| Compound | Symmetry | Functional | Remark | Energy of mixing from Li5SbO5 and Na5SbO5 in the C2/m structure [meV/atom] |
|---|---|---|---|---|
| Na2Li3SbO5 | Cm | AM05 | doubtful: it includes the strain energy of another functional's geometry | 49.07 |
| Na3Li2SbO5 | Cm | PBEsol+D3 | doubtful: it includes the strain energy of another functional's geometry | 35.86 |
| Na4LiSbO5 | Cm | SCAN | doubtful: it includes the strain energy of another functional's geometry | 36.88 |